DFT results

At the r2SCAN level, an In atom (neighbours O at 2.03, 2.18, 2.19, 2.20, 2.23 and 2.28 Å; nearest metal Ga at 3.11 Å; 4.41 Å from the defect) at an O vacancy holding one H (charge 0; as H on metal; the missing O was bonded to 2 In and 1 Ga; nearest metals In at 2.0 Å, Zn at 2.2 Å, Zn at 2.6 Å, Zn at 2.7 Å and Ga at 2.9 Å) in melt-quenched amorphous InGaZnO₄ (quench rate 270 K/ps) (remark: not checked against measurements; a learned potential made the glass; it may ionize in a larger cell; this method's Ga and In couplings were 30 to 70% too small in two measured radicals; the isotropic part lacks core polarization) shows an isotropic ¹¹⁵In hyperfine coupling of 119 MHz, a principal ¹¹⁵In hyperfine value (smallest in size) of 116 MHz, a principal ¹¹⁵In hyperfine value (middle in size) of 116 MHz and a principal ¹¹⁵In hyperfine value (largest in size) of 124 MHz. At the HSE06-D3(BJ)//r2SCAN+rVV10 level, the reaction O-SiH(NMe2)2* + H → O-SiH(NMe2)(NMeCH2)* + H2 (hydrogen abstraction by a radical; following O-H* + SiH(NMe2)3 → O-SiH(NMe2)2* + HNMe2; the grafted Si is bonded to one O of the surface) on α-cristobalite SiO2(101) with 4.9 single silanols per nm² (1.63 nm² cell) (remark: not checked against measurements) shows an activation barrier (from the adsorbed state) of 0.13 eV, a transition-state energy (relative to the separated reactants) of 0.17 eV, a reverse barrier (from the adsorbed products) of 0.51 eV and an overall barrier (largest rise from any state to a later one, desorption included) of 0.17 eV. At the PBEsol ΔSCF on r2SCAN+rVV10 geometries level, a C atom (bonded to 2 H and C, and to Ni of the surface; one of 2 alike) of intact adsorbed C2H4 on clean NiAl(110) (at a coverage of 1.08/nm²) (remark: not checked against measurements) shows a core-level C 1s binding-energy shift (relative to C bonded to 2 H and C in gaseous C2H4, after adding the adsorbate-free surface's work function) of -2.06 eV. At the scalar-relativistic CCSD(T) level, the P–Sc pair (neutral atoms, isolated) (lowest-energy state found, with respect to the isolated atoms) (remark: not checked against measurements) shows an interaction energy (1.1 Å apart) of 47.99 eV, an interaction energy (1.2 Å apart) of 30.51 eV, an interaction energy (1.4 Å apart) of 12.74 eV, an interaction energy (1.5 Å apart) of 7.826 eV, an interaction energy (1.6 Å apart) of 4.434 eV and an interaction energy (1.8 Å apart) of -0.054 eV. At the LDA level, Hf₀.₅Zr₀.₅O₂:Ce (Pca2₁, Ce on 9.38% of cation sites) (0 GPa, Zr₁₅Hf₁₄Ce₃O₆₄ quasirandom supercell, single configuration) (remark: not checked against measurements) shows a mean optical permittivity of 5.58. At the r2SCAN level, an ordered alloy with In substituting for 1 of 6 Ga atoms in GaN (space group P6₃mc, hexagonal) (hexagonal wurtzite, P31m-symmetric Ga₅InN₆ cell with no net charge, stretched along [0001], free of lateral and shear stress) shows a transverse strain (perpendicular to the load and to [2-1-10], at 13.8% tensile strain) of -1.5 % and a transverse strain (perpendicular to the load and to [2-1-10], at 15% tensile strain) of -1.4 %. At the ωB97M-V//ωB97X-D3(BJ) level, the gas-phase dissociation of the weakly bound complex RuI₂(CO)₄⁻ into RuI(CO)₄ and I⁻ (remark: not checked against measurements) shows a dissociation energy at 0 K of 0.95 eV. At the HSE06 level, interstitial F in amorphous In-Ga-Zn oxide (In:Ga:Zn = 2:1:3) (at a site where it rests at charge -1 as a fluoride ion, with F bonded to Zn at 2.08 Å, Zn at 2.08 Å, Zn at 2.37 Å, Fermi level at the conduction band minimum, against ½F2) (remark: a learned potential made the glass; not checked against measurements; one site in one model) shows a formation energy (charge -1) of -2.73 eV. At the B3LYP-D4/C-PCM level, the second transition state in the aqueous cleavage of the Si-Si bond of Si(SiH3)(OH)2-SiH3 (a cluster model of silicon) by water (helped by F⁻) (3 further explicit waters, etchant at 1 mol/L, associative path; at this point: Si-Si breaks) shows a Si-Si distance (bond to the leaving group) of 2.997 Å and a magnitude of the imaginary frequency of 105 cm-1. According to ωB97M-V//r2SCAN+rVV10, NH₃ on Si(100)-(2×1) where every dimer carries one NH₂ on one atom and one H on the other, the NH₂ always on the same side of the row (undissociated, 0.85 molecules/nm²) (remark: not checked against measurements) has an adsorption energy (negative if bound) of -0.38 eV. At the r2SCAN+rVV10 level, oxygen-deficient Mg-doped rutile TiO₂ (2 Ti-site Mg and 2 O vacancies in 8 f.u.) (minimum-energy configuration among those examined, no residual stress, sp. gr. P1, rutile parent-cell axes (a ≤ b)) (remark: not checked against measurements; the rutile cell is probably only metastable; undoped rutile TiO2 comes out much too soft; includes local shifts around the defects) shows a mean polar displacement of Ti along a of 0.120 Å, a mean polar displacement of Ti along b of 0.028 Å, a mean polar displacement of Ti along c of 0.060 Å and an ionic polarization from formal charges of 15.5 μC/cm². At the B3LYP-D4/C-PCM level, the second transition state in the aqueous cleavage of the B-N bond of B(OH)2-NHB(NH2)2 (a cluster model of boron nitride) by HF (3 further explicit waters, etchant at 1 mol/L, associative path; at this point: B-N breaks) shows a B-N distance (bond to the leaving group) of 2.198 Å and a magnitude of the imaginary frequency of 220 cm-1. According to transition-state theory on optB88-vdW//r2SCAN+rVV10, tetrakis(dimethylamido)hafnium adsorbed on a full inhibitor layer of 3-hexyne (bound by hexyne → C6H9* + H*; 2.6 per nm²) on bare C54-phase TiSi₂(001) (1.57 nm² surface unit cell) (remark: not checked against measurements; the slab has a lower form; with estimated vibrations) has a log10 of the rate constant of molecular desorption in s⁻¹ (150 °C) of 10.5 and a log10 of the rate constant of molecular desorption in s⁻¹ (250 °C) of 12.2. At the LC-ωPBE-D3(BJ)/SMD//B3LYP-D4 level, aqueous-phase scission of the silicon–nitrogen bond in Si(CH₃)(OH)₂-NHSiH₃ (a molecular model for SiCN) by H₃PO₄ (3 extra explicit H2O, [etchant] = 1 M, associative pathway) (remark: this method missed its lab check; the change with temperature is unreliable; ωB97M-V's Si-N barriers are far below those from measured etch rates) shows a log10 of the Eyring rate per bond in s⁻¹ (80 °C, 1 mol/L of etchant) of 4.4 and a log10 of the Eyring rate per bond in s⁻¹ (160 °C, 1 mol/L of etchant) of 3.9. At the ωB97M(2)//PBE0-D3(BJ) level, the gas-phase reaction GaCl2 → GaCl + Cl (remark: not checked against measurements) shows a bond dissociation enthalpy at 298 K of 193.1 kJ/mol. According to r2SCAN+rVV10, Ir_2 on W(110)-(2×1)-O (0.5 ML, threefold hollow sites) (lowest-energy structure found, surface reactions included) (remark: this method missed its lab check; it reacts with the surface, and a lower structure may well be missing) has a binding energy per atom against isolated adatoms (positive if bound) of 0.02 eV, an energy per atom relative to the bulk metal of 1.34 eV and a binding energy per atom against free atoms (positive if bound) of 6.23 eV.